CdAu2GeSe2S2 (No. 1) by LAK → calculated smallest direct gap 2.153 eV
Cu2Ca2PAs (No. 187), uniaxial [1-100] strain of -1.6% by DFT-PBEsol (remark: without LO-TO splitting) → highest zone-center phonon frequency 297 cm⁻¹
SnVTa (No. 74) by r²SCAN+SOC → volume 17.4 Å³ per atom
Ca2SrSe3 (No. 164) by DFT-PBEsol → lowest optical phonon at the zone centre (negative if imaginary) 86.20 cm⁻¹, mean electronic relative permittivity 5.710, mean lattice thermal conductivity at 300 K 7.854 W/(m K), lattice thermal conductivity across the c axis at 300 K 7.840 W/(m K), lattice thermal conductivity along the c axis at 300 K 7.881 W/(m K), mean lattice thermal conductivity at 300 K with a single isotope of each element 8.308 W/(m K)